First-principles data

PdScSi (Pnma, #62) was studied in MS0 (remark: doubtful: it includes the strain energy of another functional's geometry), where its formation energy equals -1.0 eV/atom. A nanosheet of Pt$_{2}$TaS$_{3}$Se$_{3}$ (Cm, #8) (2 layers) was studied in HSE06+D3(BJ), where its calculated band gap equals 0.0 eV. InAl$_{3}$Au$_{4}$Ti$_{4}$ (Imm2, #44) was studied in SG4, where its energy of mixing from TiAuAl and TiAuIn in the P63/mmc structure equals 7.333 meV/atom. Within hybrid DFT (HSE06), the (110) facet of AgPtY$_{2}$ (P4/mmm, #123) (7.4 Å film) (remark: doubtful) is found to have a density of states within about 0.2 eV of the Fermi level of 0.557 states/eV per atom. CdPb$_{2}$SeTe$_{2}$ (Imm2, #44) was studied in PET-MAD-S 1.6 (machine-learned potential), where its volume equals 31 Å³/atom. Within DFT (r2SCAN), P substituting for C in ScB2C (Pmma) (1 in 8) is found to have a density of states within about 0.4 eV of the Fermi level of 0.221 states/eV per atom. VW$_{3}$S$_{4}$Se$_{4}$ (Cm, #8) was studied in rev-vdW-DF2, where its density of states within about 0.4 eV of the Fermi level equals 0.316 states/eV per atom. The (11$\bar{2}$0) facet of Zn$_{4}$MgS$_{4}$Te (R3m, #160) (5.9 Å film) was studied in r2SCAN+rVV10+SOC, where its ionization potential equals 5.8 eV. Within HISS, the (100) facet of SnMgNa$_{2}$Se$_{4}$ (I$\bar{4}$, #82) (10.3 Å film) is found to have an ionization potential of 6.8 eV. Within DFT (r2SCAN), the (100) facet of CuAg$_{2}$PS$_{4}$ (I$\bar{4}$, #82) (11.1 Å film) is found to have a mean distance to the nearest neighbour of 2.178 Å, a distance between the film's outermost nuclei of 11.65 Å and a shortest distance between two atoms of 1.994 Å. Within hybrid DFT (HSE06), silver substituting for gold (AgAu) in ZnAuY$_{2}$ (P4/mmm, #123) (1 in 8) is found to have a density of states within about 0.4 eV of the Fermi level of 0.516 states/eV per atom. PdTeSe (P21/m) was studied in DFT (PBEsol), where its lattice constant a equals 4.908 Å, its lattice constant b equals 3.916 Å and its lattice constant c equals 6.727 Å. Within rev-vdW-DF2, AlPtZr (P$\bar{6}$2m, #189) (remark: doubtful: the cells may differ in a second way, such as a distortion that only some of them made, so their differences needn't come from the stated change) is found to have a density of states within about 0.4 eV of the Fermi level of 0.617 states/eV per atom. Within BLYP, a neutral vacancy on the gallium sublattice (VGa) in AlGaSc$_{2}$N$_{4}$ (C2/m, #12) (32-atom cell, from the pure elements) (remark: doubtful: it includes the strain energy of another functional's geometry) is found to have a formation energy of 4.3 eV. S substituting for O (site 2 of 4) in Ti3SnO8 (P2) (1 in 16) was studied in hybrid DFT (HSE06), where its substitution energy equals 4.6 eV. Within PET-OMAD-S+D3(BJ) (machine-learned potential), Zn substituting for Ga (site 1 of 3) in InGa3Te4 (P63mc) (1 in 18) is found to have a substitution energy of 0.2 eV. A neutral Nb vacancy (site 1 of 2) in a sheet of SnTiNb2S8 (36-atom cell, from the pure elements) was studied in DFT (r2SCAN), where its formation energy equals 3.9 eV. Mercury substituting for zinc (HgZn) in Zn$_{3}$Si$_{3}$WO$_{12}$ (R3, #146) (1 in 6) was studied in optB88-vdW, where its calculated widest gap near the Fermi level equals 2.925 eV and its calculated gap between filled and empty levels equals 2.925 eV. Within SCAN0, Fe substituting for Ca in CaV2O5 (Pmmn) (1 in 4) (remark: not the ground state) is found to have a calculated widest gap near the Fermi level of 3.846 eV, a calculated gap between filled and empty levels of 3.846 eV, a net spin moment of the cell of 12 μB and a largest spin moment on one atom of 3.734 μB. Within DFT (r2SCAN), tungsten substituting for titanium (WTi) in Mo$_{2}$TiSi$_{2}$C$_{5}$ (R3m, #160) (1 in 4) is found to have a substitution energy of 1.2 eV. A neutral vacancy on the barium sublattice (VBa) in GaIn$_{4}$Ag$_{3}$Ba$_{2}$ (P$\bar{4}$m2, #115) (30-atom cell, from the pure elements) was studied in r2SCAN+SOC (remark: doubtful: it includes the strain energy of another functional's geometry), where its formation energy equals 3.3 eV. Within DFT (PBEsol), a (001) slab of Al$_{4}$MoTi (about 12 Å thick ({001} on the underlying tetragonal axes), with Ni for the outermost Ti) is found to have a density of states within about 0.2 eV of the Fermi level of 0.676 states/eV per atom. The (11$\bar{2}$0) facet of La$_{2}$UO$_{6}$ (P$\bar{3}$m1, #164) (5.9 Å film) was studied in hybrid DFT (HSE06), where its ionization potential equals 6.3 eV. A nanosheet of VOBr$_{2}$ (Immm, #71) (3 layers) was studied in HSE06+D3(BJ) (remark: doubtful: this k-mesh is coarse for a metal), where its ionization potential equals 7.2 eV.